First-principles data

compound; case; functional; remark; distance from the Zr atom to its nearest neighbour, N (charge +1) [Å]; displacement of the Zr atom from the lattice site (charge +1) [Å]
beta-silicon nitride; zirconium replacing silicon; DFT (r2SCAN); this charge state isn't settled; 1.98; 0.17